## Au2 Mg3 Sc2 Zn1 in P-4m2
r²SCAN+SOC results
density of states within about 0.2 eV of the Fermi level: 0.458 states/eV per atom

## As1 Ba2 K2 P1 in P-4m2
TASK results
remark: doubtful
electron effective mass: 1.43 m_e

## MgTe in R-3m, -1% uniaxial strain along [11-20]
MVS results
calculated band gap: 2.88 eV
experiment: unstrained MgTe (phase not stated): band gap = 3.5 eV (approximate)

## WC-type zirconium monotelluride
CHGNet 0.3.0 (machine-learned potential) results
remark: doubtful: it relaxed to a cell whose proportions differ from the given one's by over 8%
lowest optical phonon at the zone centre (negative if imaginary): 117.4 cm⁻¹

## K2 Mg1 S1 Te2 Zn1 in Cm
PBEsol results
electron effective mass: 0.22 m_e

## LaAgCdAs2 in P3m1
PET-OMAD-S (machine-learned potential) results
volume: 23.4 Å³/atom

## Mo3 Se12 W1 in R-3
GFN1-xTB (tight binding) results
highest zone-centre vibration of the computed cell: 255.3 cm⁻¹
energy of mixing from WSe3 and MoSe3 in the Im-3 structure: -6.095 meV/atom

## Pt1 Ta1 in Pmma, [001] axis strained uniaxially by -2%
PBEsol results
lowest optical phonon at the zone centre (negative if imaginary): 68.16 cm⁻¹

## Al4 As4 Ga1 P1 in R3m
r²SCAN results
volume: 22.4 Å³/atom

## Cd2Mg2SeTe3 in Pmm2
PBEsol results
hole mass (harmonic mean over directions): 0.296 m_e
shear modulus (Hill average): 13.20 GPa
Young's modulus (Hill average): 35.74 GPa
Poisson's ratio (Hill average): 0.354
longitudinal speed of sound in a polycrystal: 3.495 km/s

## sodium antimony hexafluoride in R-3
PBEsol results
bulk modulus: 6 GPa

## As1 Li6 P1 in P-6m2
HSE12s results
calculated band gap: 1.16 eV

## D022 WNi<sub>3</sub>
MACE-MPA-0 (machine-learned potential) results
volume: 12.0 Å³/atom

## In4GaAsSb4 in Imm2, at 4.5 GPa
r²SCAN results
longest distance from In to its first shell of neighbours: 2.749 Å
change in volume: -7.595 %

## La1 Sc1 Si1 in P4/nmm
PBEsol results
resistivity times mean free path, ρλ (along c): 10.87 10⁻¹⁶ Ω m²

## B2 Mo1 Re1 in Amm2, using the ReCrB<sub>2</sub> cell parameters
PBEsol results
remark: without LO-TO splitting
highest zone-center phonon: 817 cm-1

## Se5 Te3 W4 in P3m1
rVV10 results
electron effective mass: 0.49 m_e

## C5 Ge2 Si3 in Imm2
HSE06 results
remark: doubtful: it includes the strain energy of another functional's geometry
formation energy: 0.76 eV/atom

## L12 Mn<sub>3</sub>Ge, [001] axis strained uniaxially by +2.4%
PBEsol results
remark: without LO-TO splitting
highest zone-center phonon: 307 cm-1

## Al1 As2 B1 in P-4m2, under biaxial strain of +1.5% in the (001) plane, other dimensions fixed
MGGAC results
calculated band gap: 1.34 eV

## In2C in P63/mmc
PBEsol results
remark: without LO-TO splitting
highest zone-center phonon: 444 cm-1

## C1 Ge8 Si7 in R3m
r²SCAN results
remark: without LO-TO splitting
highest zone-center phonon: 639 cm-1

## potassium tellurate(IV) in P321
r²SCAN+D3(BJ) results
hole mass (harmonic mean over directions): 2.774 m_e

## BaTaRuAs2 in I-4m2
HSE06 results
calculated band gap: 0.00 eV